DFT results

r2SCAN+SOC predicts that a neutral Ta vacancy in Hf2TaMoSi2 in Pmc21 (24-atom cell) has a density of states within about 0.4 eV of the Fermi level of 0.389 states/eV per atom.
vdW-DF3-opt2 predicts that Cr23C6 in Fm-3m has a density of states within about 0.4 eV of the Fermi level of 0.851 states/eV per atom.
PBEsol gives the Cl_O defect in double perovskite Ba2DyNbO6 (8.33% Cl) a density of states within about 0.4 eV of the Fermi level of 0.613 states/eV per atom, a spin polarisation near the Fermi level of -81.82 %, a net spin moment of the cell of 9.035 μB and a largest spin moment on one atom of 4.630 μB.
r²SCAN predicts that the neutral H_i defect in Zr2O in P-31m (27-atom cell) has a density of states within about 0.4 eV of the Fermi level of 0.368 states/eV per atom.
OFR2 gives the neutral Vac_Se defect (next to 6 Zr) in ZrTiCSe in P-6m2 (32-atom cell) a density of states within about 0.4 eV of the Fermi level of 0.359 states/eV per atom.
r²SCAN predicts that the neutral Vac_C defect (site 1 of 2) in TiTaC in R3m (24-atom cell) has a density of states within about 0.4 eV of the Fermi level of 0.597 states/eV per atom.
PBEsol gives the C_N defect (site 1 of 8) in TiMo3N4 in P3m1 (4.17% C) a density of states within about 0.4 eV of the Fermi level of 0.406 states/eV per atom.
r²SCAN gives the neutral Vac_Co defect in Ca2CoPtN in P4/mmm (30-atom cell) (remark: doubtful: the cells may be in different spin or electronic states, so their differences needn't come from the stated change) a density of states within about 0.4 eV of the Fermi level of 0.307 states/eV per atom.